Calculated properties

When pseudomorphic Re on single-layer WS₂ is calculated with r2SCAN+rVV10, the biaxial coherency strain relative to the film's own unstrained hexagonal close-packed (0001) plane (positive in tension) is 15.2 %.

We ran r2SCAN+rVV10 on Os grown pseudomorphically on Ti(0001) and found that its biaxial coherency strain relative to the film's own unstrained hexagonal close-packed (0001) plane (positive in tension) is 7.2 %.

When pseudomorphic Mg on TiN(111) with a full monolayer of O on the next N sites is calculated with r2SCAN+rVV10, the biaxial coherency strain relative to the film's own unstrained hexagonal close-packed (0001) plane (positive in tension) is -6.0 %.

When pseudomorphic Ni on clean MgO(100) is calculated with r2SCAN+rVV10, the biaxial coherency strain relative to the film's own unstrained face-centered cubic (100) plane (positive in tension) is 21.0 % and the εxx = εyy relative to bcc (100) at equal atomic volume (positive = tension) is 7.8 %.

When Ni grown pseudomorphically on Pd(110) is calculated with r2SCAN+rVV10, the biaxial coherency strain relative to the film's own unstrained face-centered cubic (110) plane (positive in tension) is 12.2 %.

When pseudomorphic Zn on clean MgO(100) is calculated with r2SCAN+rVV10, the εxx = εyy relative to bcc (100) at equal atomic volume (positive = tension) is -2.8 %.

We ran r2SCAN+rVV10 on pseudomorphic Pt on single-layer WS₂ and found that its biaxial coherency strain relative to the film's own unstrained face-centered cubic (111) plane (positive in tension) is 14.2 %.

We ran r2SCAN+rVV10 on pseudomorphic Cu on clean MgO(100) and found that its biaxial coherency strain relative to the film's own unstrained face-centered cubic (100) plane (positive in tension) is 17.8 % and its εxx = εyy relative to bcc (100) at equal atomic volume (positive = tension) is 5.0 %.